When the band of the O-H stretch of hydrogen-bonded OH2 bonded to Mg (one mode per cell) at the reacting site before the step Mg-O-H* + HfCl4 → Mg-O-HfCl3* + HCl (earlier: MgCp2 binds at O-H and loses Cp as CpH, then H2O replaces the grafted group's Cp with OH, releasing CpH) on α-cristobalite SiO2(101) with 4.9 single silanols per nm² (1.6 nm² cell) is calculated with rev-vdW-DF2 (remark: other bonds also changed, which the equation doesn't show), the mean bond distance of the stretching bonds is 1.004 angstrom.
When the band of the N-H stretch of hydrogen-bonded NH bonded to two Si (one mode per cell) at the reacting site after the step Ru(dmbd)(CO)3 → Ru(dmbd)(CO)2* + CO (dmbd = 2,3-dimethylbutadiene) on (0001) surface of β-Si3N4 bearing 6.0 NH2 and 6.0 NH per square nanometer (slab model with a cell area of 1.5 nm²) is calculated with r²SCAN+rVV10 (remark: the product may have lower forms), the mean bond distance of the stretching bonds is 1.012 angstrom, the Cartesian interatomic force constant along the bond is 41.1 eV/Å² and the HB length (H...N) is 2.20 angstrom.